{"formula": "HfTiC2", "sg": "C2/m", "xc": "DFT (LDA)", "remark": "doubtful: it includes the strain energy of another functional's geometry", "heat of formation [eV atom⁻¹]": -0.91}
{"formula": "WSSe", "case": "sheet, two layers, parallel, S over a hollow", "xc": "DFT-PBE", "remark": "doubtful", "electron affinity χ [eV]": 3.23}
{"formula": "Li4TeSeO6", "sg": "P1", "case": "(2+2) SL", "xc": "DFT (LDA)", "cell volume per atom [Å³ per atom]": 11.3}
{"formula": "Cu2ScGaO4", "sg": "P-6m2", "case": "(2+2) SL", "xc": "LDA+U", "electron band mass [m_0]": 0.55}
{"formula": "Al2AsP", "sg": "P3m1", "case": "(2+2) SL", "xc": "MACE-MPA-0 (machine-learned potential)", "cell volume per atom [Å³ per atom]": 22.1}
{"formula": "NaLiTaNbO6", "sg": "R3", "case": "(2+2) SL", "xc": "DFT-PBE", "remark": "doubtful", "hole effective mass (harmonic mean over directions) [m_0]": 2.897}
{"formula": "indium monoselenide", "case": "isolated sheet, bilayer, 180° twist, Se on top of Se", "xc": "PBE+D3(BJ)", "electron affinity χ [eV]": 4.53}
{"formula": "GaSbSe3", "sg": "Cc", "xc": "DFT-PBE", "average distance between Ga and its 3 nearest neighbours [Å]": 2.437}